Calculated properties

## Si(110) with an adlayer of Cl, band of the symmetric Si-Cl stretch of Cl bonded to Si (one mode per cell) at the reacting site after the step SiCl2(g) + Cl* → SiCl3* (at a surface Si atom), 1.3 nm² cell
r2SCAN+rVV10 results
remark: not checked against measurements; this method's intensities are noisy on Si and Ge, and weak ones by twofold or more; the product may have lower forms
infrared intensity (per cell, field normal to the surface): 41 km/mol